Computed values

| compound | symmetry | system | method | remark | surface energy per unit area [J m-2] | experiment |
|---|---|---|---|---|---|---|
| wurtzite AlSb | P63mc | (10-10) surface, 11.3 Å film | DFT (PBEsol) | - | 0.55 | - |
| gamma-TiCu | P4/nmm | (100) surface, 4.7 Å film | SevenNet-l3i5 (machine-learned potential) | - | 1.84 | - |
| (10-10) CoPd surface | #166 | film 4.6 angstroms in thickness | DFT (PBEsol) | - | 2.03 | - |
| (010) LaAu surface | #63 | film 17.0 angstroms in thickness | DFT (r2SCAN) | doubtful: it includes the strain energy of another functional's geometry | 0.77 | - |
| (001) marcasite FeS2 surface | - | film 5.1 angstroms in thickness | PET-OMat-S (machine-learned potential) | - | 1.16 | - |
| B2 PtAl | Pm-3m | (110) surface, 8.7 Å film | SevenNet-l3i5 (machine-learned potential) | - | 0.86 | - |
| GaAlN2 | P3m1 | (11-20) surface, 4.7 Å film | DFT (PBE) | doubtful: it includes the strain energy of another functional's geometry | 2.08 | - |
| (11-20) InAlAs2 surface | #156 | film 10.4 angstroms in thickness | DFT (LDA) | - | 0.65 | - |
| (001) FeSi-type CoGe surface | - | film 13.9 angstroms in thickness | PET-OMAD-S (machine-learned potential) | - | 1.49 | - |
| (111) Co3Mn surface | #221 | film 7.9 angstroms in thickness | PET-OMat-S (machine-learned potential) | - | 2.33 | - |
| ScTaO4 | P-1 | (010) surface, 15.3 Å film | revTPSS | doubtful: it includes the strain energy of another functional's geometry | 1.95 | - |
| (100) SrFe2O3 surface | #65 | film 5.8 angstroms in thickness | MACE-MPA-0 (machine-learned potential) | - | 0.88 | - |
| (11-20) CaHfNP surface | #160 | film 5.3 angstroms in thickness | DFT (LDA) | doubtful: it includes the strain energy of another functional's geometry | 1.53 | - |
| L12 Ni3Mn | Pm-3m | (111) surface, 4.0 Å film | PET-OMat-S (machine-learned potential) | - | 2.01 | - |
| (100) Ga2AlAs2Sb surface | #31 | film 4.1 angstroms in thickness | vdW-DF-C09 | doubtful: it includes the strain energy of another functional's geometry | 0.67 | - |
| Pd | Fm-3m | (111) surface, 13.4 Å film | revPBE | doubtful: it includes the strain energy of another functional's geometry | 1.26 | Pd (fcc, Fm-3m): mean surface energy 2.1 J/m² |
| (110) Na4H3F surface | #123 | film 11.8 angstroms in thickness | PBEsol+D3(BJ) | doubtful: it includes the strain energy of another functional's geometry | 0.47 | - |
| (001) WMo surface | #11 | film 15.6 angstroms in thickness | DFT (LDA) | doubtful: it includes the strain energy of another functional's geometry | 3.39 | - |
| A-type Y2O3 | P-3m1 | (0001) surface, 17.7 Å film | PET-OMAD-S (machine-learned potential) | - | 0.86 | Y2O3 (cubic, Ia-3): mean surface energy 1.66 J/m² (surface enthalpy) |
| (001) rock-salt ZnO surface | - | film 6.4 angstroms in thickness | rSCAN | doubtful: it includes the strain energy of another functional's geometry | 0.86 | - |
| (100) SnCO4 surface | #82 | film 9.7 angstroms in thickness | PBE+D3 | doubtful: it includes the strain energy of another functional's geometry | -0.08 | - |
| (110) HfCoSi surface | #216 | film 6.1 angstroms in thickness | DFT (PBE) | - | 1.80 | - |
| (110) Ta surface | #229 | film 7.0 angstroms in thickness | PET-OMat-S (machine-learned potential) | - | 2.27 | Ta (Im-3m): mean surface energy 2.5 J/m² (solid-vapor, at the melting point) |
| (001) cubic RuTe2 surface | - | film 6.5 angstroms in thickness | PET-OMAD-S (machine-learned potential) | - | 0.95 | - |
| (100) Bi2O2S surface | #139 | film 3.8 angstroms in thickness | MACE-MPA-0 (machine-learned potential) | - | 0.31 | - |
| (001) rock-salt MnO surface | #225 | film 6.5 angstroms in thickness | rigid-ion Morse (force field) | not the ground state | 0.96 | - |
| (11-20) CdZnO2 surface | #156 | film 6.8 angstroms in thickness | DFT (LDA) | doubtful: it includes the strain energy of another functional's geometry | 0.91 | - |
| (110) chalcopyrite CuInS2 surface | - | film 9.9 angstroms in thickness | DFT (PBE) | - | 0.39 | - |
| (100) PtNiGe2 surface | #31 | film 3.6 angstroms in thickness | optB86b-vdW | doubtful: it includes the strain energy of another functional's geometry | 1.12 | - |
| (11-20) LiInTe2 surface | #156 | film 9.2 angstroms in thickness | PBE+D3(BJ) | doubtful: it includes the strain energy of another functional's geometry | 0.36 | - |
| (100) Y2Pd2Pb surface | #127 | film 7.7 angstroms in thickness | vdW-DF-cx | - | 1.52 | - |
| (110) CdGeP2 chalcopyrite surface | - | film 8.1 angstroms in thickness | WC | doubtful: it includes the strain energy of another functional's geometry | 0.70 | - |